Computed values

Calculations on orthorhombic P4 Ru1 in C222_1, orthorhombic with PBEsol yield a hole mass (harmonic mean over directions) of 0.352 m_e, a shear modulus (Hill average) of 111.1 GPa, a Young's modulus (Hill average) of 271.9 GPa, a Poisson's ratio (Hill average) of 0.224 and a longitudinal speed of sound in a polycrystal of 7.978 km/s.
With mTASK, we obtain for trigonal As2 Cd1 La1 Li1 in P3m1, trigonal (+0.75% biaxial strain in the (0001) plane) a hole mass (harmonic mean over directions) of 0.297 m_e.
With PBEsol, we obtain for monoclinic Al1 La2 O6 Sc1 in C2/m, monoclinic a hole mass (harmonic mean over directions) of 1.453 m_e.
With MS-B86bl, we obtain for Ag3AsS4 in Pmn21 (+4.5% shear strain between [100] and [010]) a hole mass (harmonic mean over directions) of 1.011 m_e.